Computed values

r2SCAN predicts that C₂Hf₃Rh₂ in I4/mmm has an Im ε_inter at ħω = 3 eV of 13 and an Im ε_inter at ħω = 5 eV of 12.

r2SCAN predicts that Al₃AuGe₂Sc₃ in P6̄2m has a minimum Al–Ge interatomic distance of 2.61 Å, a minimum Au–Al interatomic distance of 2.62 Å and a minimum Sc–Au interatomic distance of 2.81 Å.

r2SCAN predicts that BaSn₂Zn₂ in P4/nmm has a zz component of the Ba electric-field-gradient tensor in its principal axis system of 3.59 ×10²¹ V/m², an EFG asymmetry parameter η at the Ba site of 0.00, a magnitude of C_Q(Ba) of 20.5 MHz and a highest ν_NQR(Ba) of 10.2 MHz.

HSE06 predicts that BaO₈V₄ in C2/m has a theoretical VBM–CBM gap of 1.69 eV.

r2SCAN+rVV10 shifted to the HSE06 gap predicts that C12H12CrO6 in R3 has an ordinary refractive index at 589 nm of 1.87 and a n (E ∥ c, λ = 589 nm) of 1.92.

r2SCAN+rVV10 predicts that C₇H₁₁NOS in P1̄ has a magnitude of C_Q(N) of 3.25 MHz, a highest ν_NQR(N) of 2.75 MHz, a zz component of the S electric-field-gradient tensor in its principal axis system of -25.1 ×10²¹ V/m², an EFG asymmetry parameter η at the S site of 0.57, a magnitude of C_Q(S) of 42.1 MHz and a highest ν_NQR(S) of 22.2 MHz.

r2SCAN gives MoNb₄Ta₂ in P1̄ an elastic stiffness C45 of -9.1 GPa, an elastic stiffness C46 of -12.4 GPa and an elastic stiffness C56 of 0.8 GPa.

r2SCAN gives LaMg₂Ni₈Y in R3m a formation enthalpy of -0.29 eV/atom.